Task: estimate the ωB97M-V//r2SCAN+rVV10 result for the reaction N-H* + AlEt3 → N-AlEt2* + C2H6 (AlEt3 = triethylaluminium) on NH2/NH-terminated amorphous Si3N4 (4.3 NH2/nm², 4.3 NH/nm²) (simulation cell cross-section 1.16 nm²) (remark: r2SCAN+rVV10 missed its lab check on barriers; its edge-sharing tetrahedra may be unusually reactive; one patch of a glass that a learned potential made; the slab has a lower form).
Answer: activation barrier from the adsorbed state 1.18 eV and TS energy relative to separated reactants -0.70 eV

Q: What does RPBE//r2SCAN+rVV10 give for the reaction O-H* + MoO2Cl2 → O-MoO2Cl* + HCl (first ligand exchange) on Si0.5Ge0.5(100), with OH on each dimer's Si and H on its Ge, on alternate sides of the row (periodic surface cell, 1.22 nm²) (remark: r2SCAN+rVV10 missed its lab check on barriers; one random arrangement of the alloy)?
A: The activation energy from the adsorbed state is 0.58 eV, the transition state energy with respect to the isolated reactants is 0.80 eV, the reverse reaction barrier relative to the adsorbed product state is 0.79 eV and the overall activation energy, largest rise from any state to a later one, with desorption included is 0.80 eV.